Calculated properties

Formula & Symmetry & Case & Theory & Longest Ga–X distance (X = first-shell neighbor) [angstrom] & Strain component in the direction normal to (010) [%] \\
\hline
GaIn5As3PSb2 & P1, no. 1 & biaxial ε_∥ = -1.2%, (010) plane & DFT (r2SCAN) & 2.500 & 1.209 \\